According to PET-OMat-S (machine-learned potential), monoclinic Pt$_{3}$TeSe$_{2}$S$_{3}$ [Cm] (remark: doubtful: it includes the strain energy of another functional's geometry) has an energy of mixing from Pt3TeS5 and Pt3TeSe5 in the Cm structure of 4.919 meV/atom.